Computed values

rev-vdW-DF2//r2SCAN+rVV10 gives the etch step (*Si)2(*SiH)GeF + HF(g) → (*Si)(*SiH)GeF2 + *SiH (HF breaking the Ge-Si back bond; Ge in place of the reacting Si atom) on Si(100)-(2×1), with one H on each dimer atom (1.18 nm² cell) (remark: r2SCAN+rVV10 missed its lab check on barriers) an energy barrier from the adsorbed state of 1.77 eV, an ETS relative to the separated reactants of 1.26 eV and an energy barrier for the back reaction of 1.25 eV.
unimolecular rate theory on ωB97M-V//PBE0-D3(BJ) gives gaseous BH2N(C(CH3)(NCH3))(CH3) (10 Pa diluted in 100 Pa N2) (remark: this method missed its lab check on main-group rates; faster routes may be missing) an upper-limit log10 k_tot (k_tot in s⁻¹), single-step unimolecular dissociation, all channels, 100 °C of -19.2, an upper-limit log10 k_tot (k_tot in s⁻¹), single-step unimolecular dissociation, all channels, 200 °C of -11.3, an upper-limit log10 k_tot (k_tot in s⁻¹), single-step unimolecular dissociation, all channels, 300 °C of -6.2, an upper-limit log10 k_tot (k_tot in s⁻¹), single-step unimolecular dissociation, all channels, 400 °C of -2.6 and a T(k_tot,upper = 0.01 s⁻¹) for one-step unimolecular decomposition of 420 °C.
r2SCAN+rVV10 predicts that the reaction CoCp2 → C10H9Co* + H* (by C-H scission; CoCp2 = bis(cyclopentadienyl)cobalt) on bare (110) face of tungsten (1.13 nm² periodic slab model) (remark: this method missed its lab check on barriers) has an apparent activation energy relative to the separated reactants of -3.63 eV.
r2SCAN with HSE06 band edges gives interstitial Cl in YAG (Y3Al5O12) in Ia-3d (in the growth that favours it most, with chemical potentials relative to the elements of -1.2 eV for Cl) (remark: a lower state may be missing; an unsure finite-size correction; not checked against measurements) a formation energy at the VBM for charge state +3 of 1.75 eV.
HSE06 ΔSCF on r2SCAN+rVV10 geometries predicts that a surface Al atom (bonded to 3 O, and to C of the adsorbate; 0.6 Å above the adsorbate-free surface's top heavy atom; one of 2 alike) beside reacted AlMe3 (split into CH3Al (on O) and 2 × CH3 (on Al)) on bare alpha-Al2O3 (0001) (coverage = 0.73/nm2) (remark: its lab check passed, but had no case like this; its calibration, in a metal, may not carry over; other products may be lower) has an Al 2p3/2 binding energy (referenced to the vacuum level of the adsorbate-free surface, calibrated to one measured line) of 77.49 eV.
r2SCAN+rVV10 predicts that Pca2₁ HfO2 ((111) layer biaxially strained by -3%) has a volume per cation site of 31.93 Å3, a mean anion polar displacement (fluorite reference) of 0.304 Å and an average biaxial film stress σf (compressive negative) of -14.4 GPa.
scalar-relativistic ωB97M-V gives the thallium–bismuth neutral-atom pair in isolation (zero of energy at infinitely separated atoms, lowest electronic state obtained) (remark: not checked against measurements; lacks spin-orbit coupling, which matters here) an interaction potential at an internuclear distance of 1.2 Å of 182.4 eV, an interaction potential at an internuclear distance of 1.3 Å of 118.1 eV, an interaction potential at an internuclear distance of 1.4 Å of 76.94 eV, an interaction potential at an internuclear distance of 1.5 Å of 50.26 eV, an interaction potential at an internuclear distance of 1.6 Å of 32.81 eV and an interaction potential at an internuclear distance of 1.8 Å of 13.71 eV.
r2SCAN+rVV10 predicts that scandium substituting for aluminum at the 180-degree domain wall on (10-10) in wurtzite AlN (IDB* zigzag wall, q = 0, 185 Å² of wall per defect) has a minimum Sc bond length at the lowest-energy domain-wall site of 2.03 Å, a net atomic charge of Sc from Bader analysis, most stable site at the DW of 1.88 e, a smallest Sc bond length, lower-energy domain of 2.04 Å and a Sc Bader charge in the more stable domain of 1.88 e.